{"formula": "BiSbS₂O₆F₂", "sg": "Pm, monoclinic", "xc": "r2SCAN", "remark": "doubtful: the cell and its end members may not have kept one structure", "energy of mixing from BiSO3F and SbSO3F in the P21/m structure [meV/atom]": 5.449}